[HSE] Fe2Co5Ni5 in C2/m, no. 12 (remark: doubtful: the cells may be in different spin or electronic states, so their differences needn't come from the stated change): net magnetic moment = 1.65 μB/atom
[EV93] PtSiS in Pca21, no. 29, (1 0 0) surface plane, 5.8 Å film: electron affinity = 3.76 eV
[AM05] ordered Mg0.375Cd0.25Zn0.375Se in Pm, no. 6, substitutional gallium on the zinc site (site 2 of 3), 1 in 6 (remark: doubtful: the moment doesn't fit the electron count, so bands are partly filled on this k-mesh): net spin moment of the cell = 0.665 μB, largest spin moment on one atom = 0.192 μB
[EAM (force field)] Ag4Cu3 in I4mm, no. 107 (remark: doubtful: it relaxed to a cell whose proportions differ from the given one's by over 8%): volume = 14.8 Å³/atom